a-InGaZnO4 obtained at a quenching rate of 270 K ps⁻¹, O atom (neighbours Ga at 1.83 Å (which has 4 O), Ga at 1.85 Å (4 O), Zn at 1.98 Å (5 O); 3.2 Å from the defect) at an O vacancy holding one H (charge +1; as H on metal; the missing O was bonded to 2 In and 2 Zn; nearest metals Zn at 2.0 Å, Zn at 2.0 Å, In at 2.1 Å, Zn at 3.2 Å and Ga at 3.3 Å)
functional: DFT-r2SCAN
remark: not checked against measurements; a learned potential made the glass; includes a lasting rearrangement of the glass; without the cell's charged background, about 0.2 eV higher per unit of positive charge; with the core hole its sign may differ
ΔEB(O 1s, initial state) with respect to the pristine-film O average: -0.20 eV
initial-state O 1s core-level binding energy shift relative to the same atom in the defect-free structure: -0.56 eV